{"compound": "gaseous Mo(CF3)F5", "system": "name: pentafluoro(trifluoromethyl)molybdenum", "method": "binary-encounter-Bethe (BEB) theory on G0W0 levels//ωB97X-D3(BJ)", "remark": "not checked against measurements", "maximum total electron-impact ionization cross section [Å²]": 14.7, "electron energy E_max at peak ionization cross section [eV]": 118}
{"compound": "amorphous In-Ga-Zn-O (In:Ga:Zn = 3:2:1)", "system": "Ga atom (bonded to 5 O; 2.56 Å from the defect) at interstitial H (charge -1; as a hydroxyl; nearest metals Ga at 2.6 Å, In at 2.7 Å, In at 2.8 Å, In at 3.0 Å and In at 3.4 Å)", "method": "LAK on r2SCAN geometries", "remark": "such values missed their lab check; a learned potential made the glass; it may ionize in a larger cell; metals trap two of the electrons, and in HSE06 such forms are almost never as stable as charge +1", "⁷¹Ga NMR quadrupolar coupling parameter C_Q [MHz]": -27.4}
{"compound": "amorphous In-Ga-Zn-O (In:Ga:Zn = 10:1:1)", "system": "O atom (bonded to 4 In; 2.93 Å from the defect) at an O vacancy holding one H (charge +1; as H on metal; the missing O was bonded to 4 In; nearest metals In at 2.1 Å, In at 2.1 Å, In at 2.5 Å, In at 2.9 Å and Zn at 3.7 Å)", "method": "r²SCAN", "remark": "such values missed their lab check; a learned potential made the glass", "¹⁷O quadrupolar coupling constant C_Q [MHz]": 2.39, "EFG tensor asymmetry": 0.19}
{"compound": "α-cristobalite SiO2(101) with a single-silanol surface concentration of 4.9 × 10¹⁴ cm⁻²", "system": "reaction O-H* + Si(OMe)4 + NH3 → O-Si(OMe)3* + MeOH + NH3 (first ligand exchange), 1.63 nm² surface cell", "method": "r2SCAN+rVV10", "remark": "this method missed its lab check on barriers; a lower path may exist", "barrier height ΔE‡ referenced to the adsorbed reactant state [eV]": 0.61, "energy of the activated complex with the isolated reactants taken as zero [eV]": -1.16, "reverse barrier from the adsorbed products [eV]": 0.63, "maximum rise in energy from any state to a later one on the full reaction and desorption profile [eV]": 1.18}
{"compound": "hydroxylated α-Al2O3(0001), with 15.3 bridging OH per nm²", "system": "reaction O-H* + O-Al(OMe)2* → (O)2Al(OMe)* + MeOH (later ligand exchange; following O-H* + Al(OMe)3 → O-Al(OMe)2* + MeOH; the grafted Al is bonded to one O and two OH of the surface), 1.37 nm² surface cell", "method": "HSE06-D3(BJ)//r2SCAN+rVV10", "lowest unoccupied orbital energy of the slab on the vacuum scale after the step, once any gaseous product has left [eV]": -0.88}
{"compound": "gas-phase insertion reaction of SiCl2 with Ti(CH3)Cl3 giving Ti(SiCl2CH3)Cl3", "method": "CCSD(T)//ωB97X-D3(BJ)", "remark": "the same calculation in ωB97M-V missed its lab check on transition metals' reaction enthalpies", "enthalpy change from reactants to products at 298 K [kJ mol⁻¹]": -153.7}
{"compound": "wurtzite AlN", "space_group": "P63mc", "system": "Ca on Al's site next to a vacancy of N, charge -1, spin 1/2, about C1 symmetry, nucleus: Al with 4 N at 1.89 to 1.91 Å, 3.02 Å from the atom with the most spin", "method": "HSE", "remark": "the isotropic part lacks core polarization", "smallest-magnitude principal value of the ²⁷Al hyperfine tensor [MHz]": 12.4, "intermediate-magnitude principal component of A(²⁷Al) [MHz]": 12.6, "largest-magnitude principal component of A(²⁷Al) [MHz]": 16.1}
{"compound": "amorphous oxide of In and Ga in the atomic ratio 1:5", "system": "O atom (bonded to 2 In and 2 Ga; 3.34 Å from the defect) at an O vacancy holding one H (charge +1; as H on metal; the missing O was bonded to 3 Ga; nearest metals Ga at 1.7 Å, Ga at 2.1 Å, Ga at 2.2 Å, Ga at 3.4 Å and Ga at 3.6 Å)", "method": "HSE06 on r2SCAN geometries", "remark": "such values missed their lab check; a learned potential made the glass; the structure isn't a minimum in HSE06", "¹⁷O quadrupolar coupling constant C_Q [MHz]": -2.48}
{"compound": "N diffusing outward at the Ru(10-10) surface", "system": "3 N adatoms per cell (4.3 nm⁻²), the most weakly bound one resurfacing from its preferred site at most 2.15 Å deep to its preferred surface site while the rest remain adsorbed", "method": "r2SCAN+rVV10 + harmonic transition-state theory on rescaled rev-vdW-DF2 geometries and vibrations", "remark": "not checked against measurements", "log10 k (k in s⁻¹) at 200 °C": 12.3, "log10 k (k in s⁻¹) at 300 °C": 12.4, "log10 k (k in s⁻¹) at 400 °C": 12.5}
{"compound": "gaseous CoF(iPr-amd)", "system": "name: (N,N'-diisopropylacetamidinato)fluorocobalt", "method": "ωB97M-V//ωB97X-D3(BJ)", "remark": "not checked against measurements", "vertical EA [eV]": 0.32, "adiabatic electron affinity EA_ad [eV]": 0.74}
{"compound": "baddeleyite (zirconia)", "system": "Ta_{Zr}-Ge_{Zr} pair, charge 0, spin 1/2, about C1 symmetry, nucleus: O with 1 Ge at 1.84 Å and 2 Zr at 2.12 to 2.16 Å, 1.84 Å from the atom with the most spin", "method": "DD-PBE0 on HSE06 geometries", "remark": "this charge is never the stable one", "¹⁷O isotropic hyperfine coupling constant [MHz]": -66.1, "anisotropic ¹⁷O hyperfine coupling constant b (A∥ = a + 2b) [MHz]": -13.3, "e²qQ/h for ¹⁷O [MHz]": -4.59, "local spin population from Voronoi analysis [electrons]": 0.082}
{"compound": "alpha-quartz germanium dioxide", "space_group": "P3_121, trigonal", "system": "Pt_{i}", "method": "HSE", "remark": "a lower state may be missing; a further charge may be stable; this method missed its lab check", "most positive stable charge [e]": 3, "lowest stable charge state q [e]": 0.00}
{"compound": "amorphous In-Ga-Zn oxide (In:Ga:Zn = 2:1:3)", "system": "defect-free", "method": "r²SCAN", "remark": "such values missed their lab check; a learned potential made the glass", "mean absolute ¹⁷O quadrupolar coupling constant C_Q averaged over 7 quenched samples [MHz]": 3.11, "site-averaged absolute NQCC (C_Q) of O-17, minimum among 7 quenched structures [MHz]": 2.90, "mean ¹⁷O QCC magnitude (C_Q, highest of 7 quenched configurations) [MHz]": 3.20, "1σ variation of the mean ¹⁷O C_Q magnitude across 7 quenched samples [MHz]": 0.11, "mean size of the quadrupole coupling C_Q of ⁶⁷Zn, mean over 7 quenched samples [MHz]": 21.2, "mean size of the quadrupole coupling C_Q of ⁶⁷Zn, lowest of 7 quenched samples [MHz]": 18.9}
{"compound": "monoclinic HfO2", "space_group": "P21/c", "system": "Tc on Hf's site, charge +2, spin 1/2, about C1 symmetry, nucleus: Hf with 7 O at 2.04 to 2.25 Å, 3.42 Å from the atom with the most spin", "method": "PBEsol on HSE06 geometries", "remark": "hardly checked against measurements for such a metal; the isotropic part lacks core polarization", "Hf-177 isotropic HFCC [MHz]": 22.2, "¹⁷⁷Hf anisotropic hyperfine parameter b (A∥ = a + 2b) [MHz]": 1.98}
{"compound": "cleavage reaction N2H4(a) → 2 NH2(a) on the NH-covered Mo(321) facet (12.6 NH per square nanometre)", "system": "1.11 nm² surface supercell", "method": "r2SCAN+rVV10//rev-vdW-DF2", "remark": "the same calculation in rev-vdW-DF2 missed its lab check on clean surfaces' barriers; the barrier may be too high, as the path starts above the reactants' lowest state", "energy barrier for the surface reaction from the adsorbed initial state [eV]": 0.59, "reverse reaction barrier with respect to separately adsorbed products [eV]": 4.90, "change in transition-state energy from the clean surface, with both energies relative to the gas [eV]": 1.20}
{"compound": "cyclo[CCHCHCHCHCH]* → cyclo[CCCHCHCHCH]* + H* on Si/Ti-terminated Ti5Si3(0001)", "method": "rev-vdW-DF2", "remark": "not checked against measurements; the program warned about an electronic state", "ΔE of reaction with adsorbates at infinite separation [eV]": -1.45}
{"compound": "clean platinum (111) surface", "system": "ordered monolayer of the thiol C10H5F17S (R-SH → RS* + ½ H2, R = 1H,1H,2H,2H-perfluorodecyl), surface density 3 molecules per nm², 1 in each cell", "method": "rev-vdW-DF2", "remark": "not checked against measurements", "monolayer formation energy per molecule from the uncoated substrate and the vapor (negative values favorable) [eV]": -2.16, "SAM formation energy per area vs the unfunctionalized surface and gas-phase precursor (favorable when negative) [eV/nm²]": -6.5, "work function of the bare surface [eV]": 5.98}
{"compound": "4H-silicon carbide", "system": "Ru_{Si}, 4H polytype, charge -1, spin 1/2, on the hexagonal site of Si, about Cs symmetry, nucleus: Si with 4 C at 1.86 to 1.90 Å, 3.09 Å from the atom with the most spin", "method": "HSE", "remark": "the isotropic part lacks core polarization", "²⁹Si HFC A_xx (principal value of smallest magnitude) [MHz]": -19.8, "middle principal silicon-29 HFC value by magnitude [MHz]": -20.5, "largest-magnitude principal value of the ²⁹Si hyperfine tensor [MHz]": -24.3}
{"compound": "Cu", "space_group": "Fm-3m", "system": "cleavage through a sheet of interstitial He in the (100) plane, 3.92 He per nm² or 1 per 4 primitive cells of the plane, neutral cell, cut between atomic planes 1.79 Å apart", "method": "r²SCAN", "rigid decohesion energy at an opening of 2.2 Å [J m⁻²]": 1.801, "energy per unit area to pull the two halves far apart without relaxation [J m⁻²]": 2.039}
{"compound": "H3PO4-aided Si-O hydrolysis step in aqueous etching of Ga silicate (cluster model SiF3-OGa(OH)2(H2O))", "system": "3 extra explicit H2O, [etchant] = 1 M, associative pathway", "method": "r2SCAN-D4/SMD//B3LYP-D4", "remark": "this method missed its lab check; includes the metal's uptake of water; the metal may hold too few waters; forms with a further bridge, which can be much lower, were left out", "ΔG_RC relative to isolated reactants (T = 25 °C) [kJ mol⁻¹]": -36.2, "G(TS1) − G(separated reactants) for Si–O formation at 25 °C [kJ mol⁻¹]": -0.6, "free energy of intermediate 1 (adduct) at 25 °C with respect to the separated reactants [kJ mol⁻¹]": -12.8, "free energy at 25 °C of the second activated complex (2 hydrogen transfers) relative to the sum of the individual reactant free energies [kJ mol⁻¹]": -10.1, "ΔG(IM2) relative to isolated reactants (adduct, T = 25 °C) [kJ mol⁻¹]": -23.9, "G(product complex) − G(separated reactants) at 25 °C [kJ mol⁻¹]": -35.2}
{"compound": "La2O3(0001) (hexagonal, hydroxylated, 10.0 OH/nm²)", "system": "surface O atom (bonded to H and 3 La; 0.3 Å below the adsorbate-free surface's top heavy atom; one of 2 alike) beside reacted SiCl4 (split into Cl3Si (on O) and Cl (on La)), coverage = 0.83/nm2", "method": "HSE06 ΔSCF on r2SCAN+rVV10 geometries", "remark": "its lab check passed, but had no case like this; one of several forms of this termination; the surface is metastable, as it has a lower form; other products may be lower; a little less sure, as it converged slowly", "E_B(O 1s) (adsorbate-free surface E_vac = 0, calibrated to one experimental line) [eV]": 534.13}
{"compound": "HfO2/SiO2 on Si0.5Ge0.5(001) strained to Si", "system": "Si dangling bond (backed by one Ge, one O and one Si) with P in place of the Si (charge 0; 0.5 Å into the Si0.5Ge0.5 from the Si0.5Ge0.5/SiO2 interface at the channel's upper face; nearest its centre are P at 0.0 Å, O at 1.7 Å and Si at 2.3 Å) in a stack", "method": "PBEsol on HSE06 geometries", "remark": "atoms' shifts narrowly missed their lab check; one small model of the interface; the alloy is an ordered stand-in", "defect-induced initial-state O 1s core-level shift for one atom 1.7 Å from the defect center [eV]": 0.33, "defect-induced initial-state Si 2p core-level shift for one atom 2.3 Å from the defect center [eV]": 0.26, "defect-induced initial-state Ge 2p core-level shift for one atom 2.3 Å from the defect center [eV]": 0.18, "defect-induced initial-state O 1s core-level shift for one atom 3.0 Å from the defect center [eV]": -0.05, "defect-induced initial-state Si 2p core-level shift for one atom 3.2 Å from the defect center [eV]": 0.06, "defect-induced initial-state O 1s core-level shift for one atom 3.4 Å from the defect center [eV]": -0.05}
{"compound": "β-Si3N4(0001) with 6.0 NH2/nm² and 6.0 NH/nm²", "system": "band of the O-C stretch of CH3 bonded to O (2 modes per cell) at the reacting site after the step N-H* + Si(nPr)(OMe)3 → N-Si(nPr)(OMe)2* + MeOH, 1.5 nm² supercell", "method": "GGA-PBEsol", "remark": "not checked against measurements; the product may have lower forms; rough, from few k-points", "in-plane IR intensity per cell (x + y) [km/mol]": 330}
{"compound": "otherwise H-covered Si(110)", "system": "band of the Si-H stretch of SiH bonded to three Si (the higher in wavenumber of 2 such; one mode per cell) at the reacting site after the step H2O(g) → OH* + H* (at two bonded surface atoms (bare Si and bare Si)), 1.3 nm² cell", "method": "r2SCAN+rVV10", "remark": "the product may have lower forms", "harmonic frequency [cm^-1]": 2143, "ν_anh (Morse estimate) [cm^-1]": 2063, "harmonic frequency with H replaced by D [cm^-1]": 1541}